At the r2SCAN level, Co2Mo3Si3 [Pm] shows a bulk modulus of 265 GPa.
At the r2SCAN+rVV10 level, AlF6GaRb2 [Fm-3m] shows a bulk modulus of 50 GPa.